Q: What does RPBE give for P segregated at the Σ3 (112)[1-10] symmetric tilt grain boundary in fcc Cu (area per solute atom of 0.63 nm²) (remark: the same calculation in r2SCAN missed its lab check)?
A: The segregation energy from a substitutional site in bulk Cu (negative if bound) (most stable site) is -0.30 eV.